Calculations on an As vacancy near the interface of Al2O3 on As-terminated GaAs(001) (3.6 Å into the GaAs from interface 1, the upper As-terminated (001) face of GaAs against Al2O3, at a site bonded to 4 Ga) with r2SCAN (remark: one site in one model; one charge is only metastable; includes a wider rearrangement of the stack; the defect moves or rebonds away from this site; the same calculation in HSE06 missed its lab check) yield a transition level above valence band of GaAs (+3/+1) of -0.34 eV and a transition level above valence band of GaAs (+2/+1) of -0.67 eV.